formula & symmetry & method & result \\
\hline
monoclinic Ni5 Pt5 V2 & C2/m & r²SCAN & average QTAIM atomic volume of V 8.9 Å^3; average QTAIM atomic volume of Ni 10.7 Å^3; average QTAIM atomic volume of Pt 16.8 Å^3 \\
SrCuNiF6 & C2 & r²SCAN+U & EFG tensor eigenvalue V_zz for Sr -3.38 ×10²¹ V/m²; η of the EFG at Sr 0.31; Sr NQCC (absolute value) 24.9 MHz; highest NQR transition frequency for Sr 4.12 MHz; EFG tensor eigenvalue V_zz for Cu -27.5 ×10²¹ V/m²; η of the EFG at Cu 0.03 \\
cubic Cr2 Ru1 V1 & F-43m & r²SCAN & Curie transition temperature 1940 K; T_MF 2490 K; Θ_CW -3510 K; energy span of the magnon dispersion 957 meV \\
Sr4CdZn & P4/mmm & r²SCAN & absorption cross section per unit volume of a small sphere in water from 400 to 700 nm 54 μm²/μm³; absorption cross section per unit volume of a small sphere in water from 700 to 1350 nm 7.2 μm²/μm³ \\